{"compound": "Ba2Ag5In5", "space_group": "Amm2", "method": "r2SCAN", "maximum ρλ over the transport axes [×10⁻¹⁶ Ω m²]": 32.1}
{"compound": "FeNi14Ir", "space_group": "Amm2", "method": "r2SCAN", "maximum ρλ over the transport axes [×10⁻¹⁶ Ω m²]": 12.8, "transport spin polarization [%]": 51}
{"compound": "TaNb", "space_group": "Cmmm", "method": "r2SCAN", "maximum ρλ over the transport axes [×10⁻¹⁶ Ω m²]": 4.49}
{"compound": "Y8NiSn2", "space_group": "C2/m", "method": "r2SCAN", "maximum ρλ over the transport axes [×10⁻¹⁶ Ω m²]": 53.3}
{"compound": "La5Pb3", "space_group": "P6_3/mcm", "method": "r2SCAN", "maximum ρλ over the transport axes [×10⁻¹⁶ Ω m²]": 144, "transport spin polarization [%]": 85}
{"compound": "TiTaPdPt", "space_group": "P4mm", "method": "r2SCAN", "maximum ρλ over the transport axes [×10⁻¹⁶ Ω m²]": 20.3}
{"compound": "SrNiZn3", "space_group": "Cmcm", "method": "r2SCAN", "maximum ρλ over the transport axes [×10⁻¹⁶ Ω m²]": 22.5}
{"compound": "La2Pd6Si", "space_group": "P-3m1", "method": "r2SCAN", "maximum ρλ over the transport axes [×10⁻¹⁶ Ω m²]": 26.4}
{"compound": "EuPtGe3", "space_group": "I4mm", "method": "r2SCAN", "maximum ρλ over the transport axes [×10⁻¹⁶ Ω m²]": 33.0}
{"compound": "La6CN2F3", "space_group": "C2/m", "method": "r2SCAN", "maximum ρλ over the transport axes [×10⁻¹⁶ Ω m²]": 42.5}
{"compound": "Ta5FeRu4", "space_group": "P4/mmm", "method": "r2SCAN", "maximum ρλ over the transport axes [×10⁻¹⁶ Ω m²]": 30.2, "transport spin polarization [%]": 5}
{"compound": "Sc2CoCuC", "space_group": "P4/mmm", "method": "r2SCAN", "maximum ρλ over the transport axes [×10⁻¹⁶ Ω m²]": 27.1}
{"compound": "YbAu2In4", "space_group": "P21/m", "method": "r2SCAN", "maximum ρλ over the transport axes [×10⁻¹⁶ Ω m²]": 29.8}
{"compound": "Ag2AuAl", "space_group": "I4/mmm", "method": "r2SCAN", "maximum ρλ over the transport axes [×10⁻¹⁶ Ω m²]": 14.8}
{"compound": "Sc4MgRu2Ga", "space_group": "R-3m", "method": "r2SCAN", "maximum ρλ over the transport axes [×10⁻¹⁶ Ω m²]": 25.3}
{"compound": "CaCu4Al", "space_group": "Cmmm", "method": "r2SCAN", "maximum ρλ over the transport axes [×10⁻¹⁶ Ω m²]": 13.6}